DFT results

VCr2Mn3 (P4/mmm, No. 123) / SOGGA (remark: doubtful: it includes the strain energy of another functional's geometry) / energy of formation -0.08 eV per atom